First-principles data

Compound  Case  Method  Remark  Result
a shorted capacitor of tetragonal (P4mm) KNbO3 (001) between LaO-ended LaNiO3(001) electrodes  17 cation planes thick, ending in NbO2, cubic perovskite LaNiO3 strained to fit the film, started as one domain, polarity named as it started  RPBE on r²SCAN+rVV10 geometries  not checked against measurements; the film split into two opposed domains, so its polarization and field are only means; sensitive to the k-mesh; carriers spilled into the film in r2SCAN+rVV10, so barriers and fields reflect a pinned band edge, not the interface; rough, as the potential in the film isn't linear  out-of-plane electric field E_film (negative if opposed to the polarization P) -0.1 MV/cm
tetragonal P4mm PbZr0.5Ti0.5O3(001) ferroelectric capacitor with Pt(001) electrodes under short-circuit boundary conditions  16 cation planes thick, ending in (Zr,Ti)O2 below and PbO above, ordered alloy, fcc Pt strained to fit the film, abrupt single-domain model, polarized toward the top interface  PBEsol on r²SCAN+rVV10 geometries  not checked against measurements  out-of-plane electric field E_film (negative if opposed to the polarization P) -0.6 MV/cm
short-circuited capacitor of tetragonal P4mm BaTiO3 (001) between a SrO-terminated SrRuO3(001) bottom electrode and an Ag(001) top electrode  thickness 17 cation planes, TiO2 ending, SrRuO3 (cubic perovskite) and Ag (fcc) strained to fit the film, abrupt monodomain, downward polarization reached by spontaneous reversal of an initially upward one  LDA on r²SCAN+rVV10 geometries  not checked against measurements; sensitive to spin; carriers spilled into the film in r2SCAN+rVV10, so barriers and fields reflect a pinned band edge, not the interface  out-of-plane electric field E_film (negative if opposed to the polarization P) 0.2 MV/cm
short-circuited TiN(111)/Pca2_1-HfO2(001)/TiN(111) heterostructure with each electrode terminated by its Ti plane  8 cation planes thick, rock-salt TiN strained to fit the film, abrupt single-domain model, polarization counted from cubic fluorite, with 1/2 O added and 1/2 H added for each outermost cation at its top interface, polarized toward the top interface  LDA on r²SCAN+rVV10 geometries  not checked against measurements  out-of-plane electric field E_film (negative if opposed to the polarization P) 0.6 MV/cm
zero-bias MIM junction of FE Hf0.5Zr0.5O2(111) (Pca2_1) with Ru(0001) on both sides  6 cation planes thick, ordered alloy, hcp Ru strained to fit the film, single domain, polarization counted from cubic fluorite, with Ga in place of all the outermost cations and 1/2 O removed for each outermost cation at its top interface, polarized toward the top interface  LDA on r²SCAN+rVV10 geometries  not checked against measurements; an interface reacted  out-of-plane electric field E_film (negative if opposed to the polarization P) 5.4 MV/cm
short-circuited Ni(001)/Hf0.5Zr0.5O2(001)/Ni(001) capacitor with the film in the ferroelectric Pca2_1 phase  tFE = 10 cation layers, ordered alloy, Ni (FCC) strained to match the FE, single domain, abrupt metal/FE interfaces, P = 0 for cubic fluorite  LDA on r²SCAN+rVV10 geometries  not checked against measurements  out-of-plane electric field E_film (negative if opposed to the polarization P) 2.0 MV/cm
short-circuited TiN(111)/Pca2_1-Hf0.5Zr0.5O2(001)/TiN(111) heterostructure with each electrode terminated by its Ti plane  8 cation planes thick, ordered alloy, rock-salt TiN strained to fit the film, abrupt single-domain model, polarization counted from cubic fluorite, with Nb in place of all the outermost cations and 1/2 O added for each outermost cation at its top interface, polarized toward the top interface  PBEsol on r²SCAN+rVV10 geometries  not checked against measurements  out-of-plane electric field E_film (negative if opposed to the polarization P) 1.9 MV/cm
short-circuited Ir(111)/Hf0.5Zr0.5O2(111)/Ir(111) capacitor with the film in the ferroelectric Pca2_1 phase  6 cation planes thick, ordered alloy, fcc Ir strained to fit the film, abrupt single-domain model, polarization counted from cubic fluorite, with 1/2 O added and 1/2 H added for each outermost cation at its top interface, polarized toward the top interface  PBEsol on r²SCAN+rVV10 geometries  not checked against measurements  out-of-plane electric field E_film (negative if opposed to the polarization P) 4.2 MV/cm
a shorted capacitor of tetragonal (P4mm) PbTiO3 (001) on SrO-ended SrRuO3(001) and under Au(001)  17 cation planes thick, ending in TiO2, cubic perovskite SrRuO3 and fcc Au strained to fit the film, abrupt single-domain model, polarized away from the top interface, reached by spontaneous reversal from the opposite polarity  PBEsol on r²SCAN+rVV10 geometries  not checked against measurements; the top electrode is strained by up to 5.7%; sensitive to the k-mesh; carriers spilled into the film in r2SCAN+rVV10, so barriers and fields reflect a pinned band edge, not the interface  out-of-plane electric field E_film (negative if opposed to the polarization P) -3.4 MV/cm
zero-bias MIM junction of FE Hf0.5Zr0.5O2(001) (Pca2_1) with Cr(110) on both sides  8-cation-layer monodomain ordered-alloy film, abrupt interfaces, body-centered cubic chromium strained to match, cubic fluorite as the polarization reference  PBEsol on r²SCAN+rVV10 geometries  not checked against measurements; the electrode is strained by up to 5.4%  out-of-plane electric field E_film (negative if opposed to the polarization P) 1.6 MV/cm
short-circuited TiN(111)/Al0.67Sc0.33N(0001)/TiN(111) capacitor with a wurtzite film and Ti-terminated electrodes  8 cation planes thick, ordered alloy with zigzag chains of the rarer cation, rock-salt TiN strained to fit the film, abrupt single-domain model, with Al in place of all the outermost cations at its top interface, polarized away from the top interface  RPBE on r²SCAN+rVV10 geometries  not checked against measurements; the electrode is strained by up to 5.6%  out-of-plane electric field E_film (negative if opposed to the polarization P) 6.0 MV/cm
short-circuited capacitor of tetragonal P4mm PbTiO3 (001) between a SrO-terminated SrRuO3(001) bottom electrode and an Ag(001) top electrode  film of 17 cation planes, TiO2-terminated on both sides, cubic SrRuO3 perovskite and fcc silver adopting the film's in-plane lattice, abrupt single-domain model, polarized away from the top interface  RPBE on r²SCAN+rVV10 geometries  not checked against measurements; the top electrode is strained by up to 5.0%; sensitive to the k-mesh; carriers spilled into the film in r2SCAN+rVV10, so barriers and fields reflect a pinned band edge, not the interface  out-of-plane electric field E_film (negative if opposed to the polarization P) -3.5 MV/cm
zero-bias MIM junction of FE Hf0.5Zr0.5O2(001) (Pca2_1) with W(110) on both sides  film of 8 cation layers, cation-ordered alloy, lattice-matched bcc W, sharp interfaces and one domain, cubic fluorite as the P = 0 reference, first metal plane of the top electrode made of Mo, P down, away from the top interface  LDA on r²SCAN+rVV10 geometries  not checked against measurements  out-of-plane electric field E_film (negative if opposed to the polarization P) 2.1 MV/cm
a shorted capacitor of polar (Pca21) HfO2 (001) between W(110) electrodes  8 cation planes thick, bcc W strained to fit the film, abrupt single-domain model, polarization counted from cubic fluorite  PBEsol on r²SCAN+rVV10 geometries  not checked against measurements  out-of-plane electric field E_film (negative if opposed to the polarization P) 2.6 MV/cm
a shorted capacitor of polar (Pca21) Hf0.5Zr0.5O2 (001) between Ta-ended TaC(111) electrodes  8 cation planes thick, ordered alloy, rock-salt TaC strained to fit the film, abrupt single-domain model, polarization counted from cubic fluorite  RPBE on r²SCAN+rVV10 geometries  not checked against measurements  out-of-plane electric field E_film (negative if opposed to the polarization P) 4.2 MV/cm
shorted capacitor with O-ended IrO2(100) electrodes on both sides of monoclinic (P21/c) Hf0.5Zr0.5O2 (001)  8 cation planes thick, ordered alloy, clamped to the polar phase's lattice, twofold axis a along the polar phase's long axis, rutile IrO2 strained to fit the film, abrupt single-domain model  RPBE on r²SCAN+rVV10 geometries  not checked against measurements  magnitude of the film's internal electric field along the surface normal 1.3 MV/cm